Formula, Space group, System, Theory, Result, measured
ordered MgSe₀.₅S₀.₅, #166, -, r2SCAN+rVV10, formation enthalpy -1.57 eV/atom, -
Li2EuAu2, P-3m1, -, GGA-PBE, mean atomic volume 23.6 Å³/atom, -
3R-YCuO₂, -, -, r²SCAN, formation enthalpy -2.59 eV/atom, -
K₂Co(CO₃)₂, #2, -, r2SCAN+rVV10, mean atomic volume 11.7 Å³/atom, -
ZrCdZn, #194, -, r²SCAN, formation enthalpy -0.19 eV/atom, -
ScCu4Au, F-43m, -, r²SCAN, net spin moment 0.00 μB/atom, -
RbAlSiO₄, #33, -, r²SCAN, density ρ 3.16 g/cm^3; signed distance to the hull of all other phases (positive above) -49 meV atom⁻¹; cohesive energy (E_coh) 5.94 eV/atom, density 3.14 g/cm³
OsAl2, I4/mmm, -, GGA-PBE, calculated minimum direct energy gap 1.21 eV, -
EuTa₂O₆, #62, -, r²SCAN, density ρ 8.67 g/cm^3; signed distance to the hull of all other phases (positive above) -34 meV atom⁻¹; cohesive energy (E_coh) 7.19 eV/atom, -
MoSiN₂, #122, -, r2SCANh, net spin moment 0.00 μB/atom, -
NiFe₂O₂F₄, #136, -, r2SCAN+U, density ρ 4.64 g/cm^3, -
sodium niobate, #122, -, r²SCAN, net spin moment 0.00 μB/atom, -
cubic rubidium sulfide, -, -, derived from G0W0 with the Bethe-Salpeter equation (from r2SCAN), "calculated abs(E_g,opt − 3.1 eV) 0.14 eV", -
MnVO₃(SO₄), #4, -, r2SCAN+U+rVV10, mean atomic volume 13.8 Å³/atom, -
tetradymite Bi2Te2S, R-3m, -, GGA-PBE, formation enthalpy -0.29 eV/atom, -
LaMn₂B₂, #139, transition: Curie, r2SCAN linear response, mean-field Curie temperature from linear-response theory 989 K; Curie-Weiss temperature from linear response 989 K; energy width of the spin-wave dispersion from a linear-response (LR) calculation 388 meV; spin-wave stiffness D from linear response 618 meV Å², -
Ti4TaP5, R-3m, -, r²SCAN, density ρ 5.58 g/cm^3; signed distance to the hull of all other phases (positive above) 64 meV atom⁻¹; cohesive energy (E_coh) 5.56 eV/atom; density of states at the Fermi level 0.72 per eV per atom, -
lithium hexafluoroantimonate, #148, -, r²SCAN, bulk modulus 19 GPa, -
Ca2Au3Zn14, R-3m, -, r²SCAN, formation enthalpy -0.27 eV/atom, -
LuBiO₂Cl₂, #51, -, r2SCAN+rVV10, calculated minimum direct energy gap 4.84 eV, -
Na₂Al₂O(BO₃)₂, #163, -, HSE, calculated minimum direct energy gap 6.14 eV, -
Li2Mg3Zn2P4, P-42m, -, r2SCANh, calculated minimum direct energy gap 0.42 eV; density ρ 2.79 g/cm^3, -
gamma-copper(I) bromide, #216, -, rev-vdW-DF2, formation enthalpy -0.24 eV/atom, formation enthalpy -104.6 kJ/mol (sphalerite)
Ca5Ni13Ga2, P-3m1, -, r2SCAN+rVV10, density ρ 5.44 g/cm^3; signed distance to the hull of all other phases (positive above) 70 meV atom⁻¹; cohesive energy (E_coh) 4.19 eV/atom; density of states at the Fermi level 0.71 per eV per atom, -